Simulation summary

Within r²SCAN, La substituting for Mg in B1 magnesia (charge state +1) is found to have a radial distance R of the 6 nearest O atoms from La of 2.28 Å and a La–O stretching force constant for the 6 nearest O neighbors of 8.2 eV/Å².
La substituting for Al in corundum (aluminium oxide) (neutral, La relaxed off-center) was studied in HSE06, where its lanthanum–oxygen separation (3 closest O atoms neighbouring La or its initial position) equals 2.13 Å, its spring constant for stretching between lanthanum and each of the 3 closest oxygen atoms adjacent to it or to its initial position equals 15.5 eV/Å², its d(La–O) for the 4th–6th nearest O atoms among those neighbouring La or its original site equals 2.47 Å and its radial force constant for the 4th to 6th shortest La–O contacts (counting O atoms neighbouring La or its unrelaxed site) equals 2.7 eV/Å².
Within PBEsol, La on Ga's site in beta-Ga2O3 (C2/m) (octahedral Ga site, neutral) is found to have a shortest La–O interatomic distance of 2.23 Å, a radial force constant of the shortest La–O pair of 8.7 eV/Å², a lanthanum–oxygen separation for the 2nd to 3rd closest neighbouring oxygen atoms of 2.26 Å, a radial force constant k$_r$ between La and each of the 2nd to 3rd closest neighbouring O atoms of 8.1 eV/Å², a d(La–O) for the 4th nearest O atom of 2.41 Å and a La–O stretching force constant for the 4th nearest O atom of 4.0 eV/Å².